Simulation summary

With r2SCAN meta-GGA, we obtain for a Zn atom (bonded to 4 O; 3.09 Å from the defect) at interstitial H (charge +1; as a hydroxyl; nearest metals In at 2.6 Å, In at 2.6 Å, Zn at 2.8 Å, In at 2.8 Å and Zn at 3.0 Å) in amorphous InGaZnO4 of low density (4.75 g/cm³) (remark: not checked against measurements; a learned potential made the glass; without the cell's charged background, about 0.2 eV higher per unit of positive charge; with the core hole its sign may differ) a ΔEB(Zn 1s, initial state) with respect to the pristine-film Zn average of -0.29 eV and a ΔEB(Zn 1s, initial state) with respect to the same site in the defect-free cell of 0.16 eV.